{"compound": "orthorhombic Cu6 Ga1 Pb1", "space_group": "#25", "method": "PBEsol", "V/N [A^3/atom]": 13.6}
{"compound": "BaSrTi2O6", "space_group": "P4mm", "system": "-1.6% biaxial strain in the (001) plane", "method": "rigid-ion Morse (force field)", "remark": "doubtful", "V/N [A^3/atom]": 12.3}
{"compound": "CrPCl", "space_group": "P-6m2", "system": "at 2 GPa", "method": "LDA", "V/N [A^3/atom]": 17.7}
{"compound": "FePt2Ni9", "space_group": "P4/mmm", "method": "PET-OMat-S (machine-learned potential)", "V/N [A^3/atom]": 11.7}